Calculated properties

| compound | symmetry | functional | tuned share of exact exchange at short range [%] | spread of the Wannier function that it's tuned on [Å²] |
|---|---|---|---|---|
| wurtzite-derived Zn2PN3 | - | an optimally tuned hybrid (PBE-based) | 25.0 | 1.35 |
| Cu2SrGeSe4 | P3121, No. 152 | an optimally tuned hybrid (PBE-based) | 33.8 | 2.39 |
| vacancy-ordered double perovskite SnCs2Br6 | Fm-3m, No. 225 | an optimally tuned hybrid (PBE-based) | 41.3 | 2.63 |
| CuLi3O2 | Ibam, No. 72 | an optimally tuned hybrid (PBE-based) | 28.1 | 0.67 |
| Ir6Sc17BiO36 | P1, No. 1 | an optimally tuned hybrid (PBE-based) | 22.5 | 3.11 |
| Cs2TeSe2 | Cmc21, No. 36 | an optimally tuned hybrid (PBE-based) | 34.0 | 5.55 |
| WSrN3 | P1, No. 1 | an optimally tuned hybrid (PBE-based) | 11.3 | 2.22 |
| SrGeSe2 | Pmc21, No. 26 | an optimally tuned hybrid (PBE-based) | 28.3 | 2.65 |